Computed values

Calculations on Zn-doped GaP (F-43m, 6.25% of Ga sites substituted, 1.5×10²¹ cm⁻³) (periodic array of neutral dopants, at the undoped r2SCAN lattice, no spin-orbit coupling) with HSE06 on r2SCAN geometries (remark: not checked against measurements) yield a depth of EF below the valence-band edge for rigid undoped-host bands with the same hole count of 0.341 eV and a DOS(EF) of the pristine host under equivalent rigid-band hole doping of 7.1e+21 per eV per cm³. With HSE06 on r2SCAN geometries, we obtain for an O atom (bonded to 1 Ga and 3 Zn; 3.63 Å from the defect) at interstitial H (charge +1; as a hydroxyl; nearest metals Ga at 2.4 Å, Zn at 2.4 Å, Ga at 2.7 Å, Ga at 2.7 Å and Zn at 2.9 Å) in amorphous Ga-Zn oxide (Ga:Zn = 1:1) (remark: such values missed their lab check; a learned potential made the glass; includes a lasting rearrangement of the glass) a ¹⁷O QCC (C_Q) of 3.25 MHz. Calculations on the ligand transfer F* + BBr3 → Br* + BFBr2, which hands Br to a top Li atom (originally bonded to 5 F) on (100) LiF surface (1.18 nm² cell) with r2SCAN+rVV10 (remark: this method missed its lab check on barriers; a lower path may exist; a more strongly bound state lies off this path; the saddle may be that of another motion) yield an overall barrier including desorption (largest rise from any state to a later one) of 0.49 eV. Calculations on Pd on Ir's site in IrSi in Pnma with r2SCAN yield a partial charge on palladium from Bader analysis of -0.56 e, a μ(Pd) of 0 μB, a relaxation volume ΔV_rel of 0.9 Å³, a shortest Pd-Si interatomic distance of 2.44 Å and a shortest Pd-Ir interatomic distance of 2.79 Å. With r2SCAN + harmonic transition-state theory, we obtain for Br migration by the interstitial mechanism in TiAlN2 in I41/amd (at rest Br takes a site of N and pushes that atom out, in the fastest direction, within the (001) plane) (remark: not checked against measurements; the small cell strains the interstitial, raising its energy; the small cell strains the saddle, raising its energy; one saddle of the network is mostly a move of host atoms, with an assumed prefactor; a lower path may have been missed; most of the impurity would be trapped at vacancies, so a measured diffusivity would be lower) a log10 of the diffusion coefficient in m²/s at 100 °C of -62.8, a log10 of the diffusion coefficient in m²/s at 400 °C of -38.2, a log10 of the diffusion coefficient in m²/s at 800 °C of -26.8, a diffusion activation energy Q (from the slope of the Arrhenius plot at 400 °C) of 4.09 eV and a common logarithm of the diffusion frequency factor D₀ in m²/s at 400 °C of -7.6. Calculations on an O atom (bonded to 3 In and 1 Ga; 2.80 Å from the defect) at an O vacancy (charge 0; the missing O was bonded to 2 In and 1 Ga; nearest metals Ga at 1.7 Å, In at 1.9 Å, In at 2.4 Å, In at 3.0 Å and Ga at 3.1 Å) in a-InGaO (In:Ga = 2:1) with r2SCAN (remark: such values missed their lab check; a learned potential made the glass) yield a ¹⁷O QCC (C_Q) of 3.14 MHz and an asymmetry ηQ of the quadrupole coupling tensor of 0.37. Calculations on polar o-HfO2 co-doped on the cation sublattice with Sc (3.12%) and V (3.12%) (stress-free, one quasi-random Hf30ScVO64 cell) with HSE06 yield a mean static dielectric constant at fixed strain of 23.2, an ε11^S (static, a = long axis) of 20.3, a static dielectric constant along b at fixed strain of 25.0 and a static dielectric constant along the polar c axis at fixed strain of 24.5. Calculations on the Pt(111)/w-AlN(0001)/Pt(111) capacitor in short circuit (8 cation planes thick, fcc Pt strained to fit the film, abrupt single-domain model, with 1/3 N added for each outermost cation at its top interface) with r2SCAN+rVV10 (remark: not checked against measurements; an electrode reconstructed; such voltages were far off in lab checks, mostly with the wrong sign) yield a built-in potential difference at zero D field (electron SBH, top minus bottom) of -0.69 V. Calculations on an O atom (neighbours Zn at 1.95 Å (which has 4 O), Ga at 1.98 Å (5 O), Zn at 2.08 Å (4 O), In at 2.48 Å (6 O)) in amorphous InGaZnO_x (In/Ga/Zn molar ratio 1/1/2) (defect-free, quenched sample 6, 1 eV broadening, energy scale calibrated to ZnO's measured peak) with LAK with a full core hole on r2SCAN geometries (remark: such values missed their lab check; a learned potential made the glass) yield a X-ray absorption onset E_onset at the O K edge (0.25 Mb criterion) of 531.80 eV, a spectral centroid Ec of the oxygen K-edge absorption in the range 528 to 548 eV of 538.28 eV, an energy position of peak 1 of 2 in the O K-edge X-ray absorption near-edge structure of 533.7 eV and an O K-edge XAS peak position (peak 2 of 2) of 545.3 eV. Calculations on gaseous SiF3(OSiH3) (name: trifluoro(siloxy)silane) with binary-encounter-Bethe (BEB) theory on G0W0 levels//ωB97X-D3(BJ) (remark: this method missed its lab check) yield a maximum total ionisation cross section by electron impact of 10.5 Å². With rev-vdW-DF2, we obtain for Al(CH3CH(CH2)CH3)2(EtCp) adsorbed on Al-terminated NiAl(100) (remark: this method missed its lab check on binding energies; a bond is so stretched that an adsorbate may be little more than its pieces; an adsorbate's ring lies on the surface, and has nearly left its metal; some starts fell apart, so it may be short-lived) a harmonic-oscillator adsorption free energy at 10 Pa, 200 °C of -1.36 eV, a harmonic-oscillator adsorption free energy at 10 Pa, 300 °C of -1.01 eV and a harmonic-oscillator adsorption free energy at 10 Pa, 400 °C of -0.66 eV. With transition-state theory on HSE06-D3(BJ)//r2SCAN+rVV10, we obtain for the reaction O-SiMe2Cl* + H2O → O-SiMe2(OH)* + HCl (co-reactant's ligand exchange; following O-H* + SiMe2Cl2 → O-SiMe2Cl* + HCl; the grafted Si is bonded to one O of the surface) on amorphous SiO2 with 4.1 × 10¹⁴ OH groups/cm² (1.45 nm² cell) (remark: r2SCAN+rVV10 missed its lab check on barriers; one patch of a glass that a learned potential made) a log10 surface reaction rate constant (s⁻¹, from the adsorbed state, 300 °C) of 0.6 and a log10 surface reaction rate constant (s⁻¹, from the adsorbed state, 400 °C) of 1.9. Calculations on WCl5 on wurtzite ZnO(0001) hydroxylated with 5.6 bridging OH per square nanometre (coverage 0.92 per nm², intact) with r2SCAN+rVV10 (remark: the slab has an unscreened polarization field; at best metastable, as a reacted form is lower in r2SCAN+rVV10; a bond of the surface opens) yield a deformation energy of the surface of 4.03 eV, a deformation energy of the adsorbate of 2.07 eV, an interaction energy between the deformed adsorbate and the deformed surface of -10.76 eV, an Ec^nl contribution to E_ads of -0.50 eV, a ΔZPVE upon adsorption of 0.02 eV and a highest-frequency harmonic mode of the adsorbate of 366 cm⁻¹. Calculations on the band of the Si-C stretch of CH3 bonded to Si (mixed with the wag of SiH2 bonded to C and Ge; one mode per cell) at the reacting site after the step SiH3CH3(g) → SiH2CH3* + H* (at two bonded surface atoms (bare Ge and bare Ge)) on otherwise hydrogen-terminated Si(110) surface (1.3 nm² cell) with PBEsol (remark: not checked against measurements; the product may have lower forms) yield an absolute IR intensity A per cell (E-field perpendicular to the surface) of 17 km/mol. With r2SCAN+rVV10, we obtain for the reaction F* + H* → HF(g) (recombinative desorption) at two neighbouring top atoms (C-F and C-H) on (000-1)-oriented 4H-SiC with an otherwise H-saturated surface (0.98 nm² cell) a surface-normal dipole of the simulation cell at the TS minus that of the surface before reaction (positive outwards) of -0.48 e Å and an outward dipole moment change Δμ per cell after the reaction step, relative to the surface before it, excluding any gas-phase product of 0.11 e Å. With r2SCAN-D4/SMD//B3LYP-D4, we obtain for the aqueous cleavage of the Si-As bond of SiF3-AsH2 (a cluster model of arsenic-doped silicon) by F⁻ (3 further explicit waters, etchant at 1 mol/L, associative path) (remark: this method missed its lab check) a Gibbs free energy of the first intermediate (adduct) relative to the separated reactants at 25 °C of -20.5 kJ/mol, a relative free energy of TS2 at 25 °C (Si-O bond formation, separated reactants taken as zero) of 0.4 kJ/mol, a Gibbs free energy change from the separated reactants to the second intermediate, an adduct, at 25 °C of -11.1 kJ/mol, a G_rel of TS3 (breaking Si···As bond, 2 H transfers, zero at separated reactants, 25 °C) of 20.6 kJ/mol and a Gibbs free energy of the product complex relative to the separated reactants at 25 °C of -101.6 kJ/mol. With HSE06, we obtain for an O vacancy near the interface of HfO2/SiO2 on Si0.5Ge0.5(001) strained to Si (0.3 Å into the Si0.5Ge0.5 from interface 1, the upper (001) face of Si0.5Ge0.5 against SiO2, total charge 0, reaction: Si-Si + HF → Si-F + H-Si) (remark: one path at one site in one model; an end point may not be fully relaxed; more than one step, with one saddle converged; not checked against measurements) an energy of the transition state with respect to the neutral site plus free HF of 1.70 eV. Calculations on an ordered monolayer of the thiol C11H24S (R-SH → RS* + ½ H2, R = undecyl) on pristine Ni(111) (5.5 molecules per nm², 2 per cell) with optB88-vdW on rev-vdW-DF2 geometries (remark: not checked against measurements) yield a grafting energy per molecule from the vapour onto the ungrafted surface (favourable when negative) of -2.85 eV. Calculations on an As dangling bond (backed by one As, one Ga and one In) with added NH2 near the interface of Al2O3 on As-terminated In0.5Ga0.5As(001) (0.9 Å into the In0.5Ga0.5As from interface 1, the upper As-terminated (001) face of In0.5Ga0.5As against Al2O3) with HISS (remark: one site in one model; shallow levels aren't counted; a lower structure may be missing; the passivant also bonds to other atoms; its depth differs with its charge) yield a lowest-energy charge state over the entire In0.5Ga0.5As bandgap of 0.00 e. Calculations on a suspended (100)-oriented film, 0.44 nm in thickness, of cubic TaN (tantalum nitride) in Fm-3m (2 atomic layers, 300 K, current along [011]) with PBEsol on rescaled r2SCAN geometries (remark: not checked against measurements) yield a Sharvin conductance per unit width of 10.4 G₀/nm, a specific ballistic conductance Gb/A of 1.85 ×10¹⁵ S/m², a specific ballistic conductance (G/A) divided by its bulk value of 1.11 and a ratio of electrical conductivity to that of the bulk for a common constant relaxation time of 0.871. Calculations on a surface O atom (bonded to 2 Hf, and to Si of the adsorbate; 0.1 Å below the adsorbate-free surface's top heavy atom) beside intact adsorbed SiCl4 on hydroxylated m-HfO2(001) at a bridging OH coverage of 7.6 nm⁻² (coverage 0.95 per nm²) with r2SCAN on r2SCAN+rVV10 geometries yield a ground-state Bader charge of O of -1.49 e and a Bader charge on core-ionised O, counting the hole's positive charge of -0.89 e. With DD-PBE0 on HSE06 geometries, we obtain for a substitutional Ta impurity at the Ga site in β-gallium oxide (charge +1, spin 1/2, on the Ga site with 6 O at a mean 2.00 Å, about Cs symmetry, nucleus: Ga with 4 O at 1.82 to 1.89 Å, 3.49 Å from the atom with the most spin, mean of 2 alike) (remark: sensitive to the k-mesh) a nuclear quadrupole coupling constant (NQCC) of gallium-69 of 19.3 MHz and a net unpaired spin inside the atomic Voronoi polyhedron of 0.001 electrons. With binary-encounter-Bethe (BEB) theory on G0W0 levels//ωB97X-D3(BJ), we obtain for gaseous GaCl2(NSi2H6) (name: dichloro(disilylamido)gallium) (remark: this method missed its lab check) a maximum total ionisation cross section by electron impact of 19.4 Å². Calculations on Pt at an interstitial site in C-type lanthanum oxide with DD-RSH-CAM (remark: a lower state may be missing; spin-orbit coupling matters here, and is left out; less sure for a partly filled d or f shell; r2SCAN misplaces the host's 4f levels; the host's gap may be too wide; the guest may have taken a host atom's site; this method missed its lab check) yield a charge-state transition level (0/2−) referenced to the VBM of 4.95 eV and a charge-state transition level (0/2−) under the CBM of 1.27 eV. With r2SCAN, we obtain for an In atom (neighbours O at 2.09, 2.14, 2.14 and 2.14 Å; nearest metal Ga at 3.13 Å; 1.73 Å from the defect) with the most spin in its sphere at an O vacancy with one H 3.7 Å away (charge 0; as H on metal; the missing O was bonded to 1 In and 2 Ga; the metals nearest to the vacant site are In at 1.7 Å, Ga at 1.8 Å, In at 2.7 Å, Ga at 2.8 Å and Ga at 3.2 Å) in amorphous In-Ga-Zn oxide (In:Ga:Zn = 1:2:1) (remark: not checked against measurements; a learned potential made the glass; it may ionize in a larger cell; this method's Ga and In couplings were 30 to 70% too small in two measured radicals; the isotropic part lacks core polarization; this form is never the stable one in HSE06) a ¹¹⁵In isotropic hyperfine coupling constant of 2163 MHz, a ¹¹⁵In HFCC (smallest-magnitude principal component) of 2106 MHz, an intermediate-magnitude principal value of the ¹¹⁵In hyperfine tensor of 2108 MHz and a principal ¹¹⁵In hyperfine coupling constant of greatest magnitude of 2277 MHz. With rev-vdW-DF2 with HSE06 band edges, we obtain for In on Ge's site in Ge4Se3S in P-1 (an ordered alloy, on the 2i site with 1 S + 2 Se neighbours at a mean 2.53 Å, with the pure elements as reservoirs) (remark: not checked against measurements) a midgap formation energy of -0.15 eV and a favored charge state for the Fermi level at the gap center of -1 e. With r2SCAN, we obtain for Ti diffusion along the Σ13 (31-40)[0001] symmetric tilt grain boundary in hcp Ru (remark: this method missed its lab check) a relative energy of substitutional Ti, referenced to the most stable Ti state there of 0.00 eV, an energy of the Ti–vacancy complex on Ru sites above the most stable Ti configuration there of 1.51 eV and a ΔE_int for Ti (interstitial or interstitialcy, relative to the most stable Ti state there) of 2.05 eV. Calculations on an MFM capacitor at 0 V (ferroelectric: tetragonal P4mm KNbO3 (001), both electrodes: Ir (001)) (16 cation planes thick, ending in NbO2 below and KO above, fcc Ir strained to fit the film, abrupt single-domain model, polarized toward the top interface, planes counted from the interface that the polarization points away from) with r2SCAN+rVV10 (remark: not checked against measurements) yield a N(EF) in cation plane 13 of 0.0041 per eV per cation, a N(EF) in cation plane 14 of 0.00031 per eV per cation, a N(EF) in cation plane 15 of 0.064 per eV per cation and a N(EF) in cation plane 16 of 0.049 per eV per cation. With r2SCAN on r2SCAN+rVV10 geometries, we obtain for the reaction P=O + H2 → P(H)-OH of one molecule with one P=O bond in borophosphosilicate glass (Si28B6P4O75, B:P:Si = 3:2:14) (at one 1.45 Å bond picked as typical, with the attacked P bonded to O at 1.45, O at 1.56, O at 1.56 and O at 1.58 Å, and the double bond's O to 1 P) (remark: not checked against measurements; the glass is a bond-switching model) a relative energy ΔE of the reactant complex (free gas + empty glass = 0) of 0.37 eV. With PBEsol on HSE06 geometries, we obtain for Si on Al's site next to Y on Al's site in alpha-Al2O3 in R-3c (charge 0, spin 1/2, about C3 symmetry, nucleus: O with 1 Si at 1.71 Å and 3 Al at 1.90 to 2.11 Å, 1.71 Å from the atom with the most spin, mean of 3 alike) (remark: this charge is never the stable one) a ¹⁷O Fermi contact term of -44.9 MHz, an A_dip(¹⁷O) (A∥ = A_iso + 2A_dip) of -4.80 MHz and a net unpaired spin inside the atomic Voronoi polyhedron of 0.031 electrons. With r2SCAN with semicore states, we obtain for a Ga atom (bonded to 5 O at 1.89 to 2.07 Å) in amorphous InGaZnO_x (In/Ga/Zn molar ratio 3/2/1) (defect-free, quenched sample 3) (remark: such values missed their lab check; a learned potential made the glass) a NQCC C_Q for Ga-71 of 10.2 MHz. Calculations on the reaction N-H* + WF6 → N-WF5* + HF (first ligand exchange) on TiN(111) terminated by a full NH layer at the next N lattice sites (0.93 nm² cell) with rev-vdW-DF2//r2SCAN+rVV10 (remark: not checked against measurements; a structure isn't fully relaxed) yield an energy of the adsorbed products relative to the separated reactants, before desorption of 0.37 eV and an E_des (product) of 0.63 eV.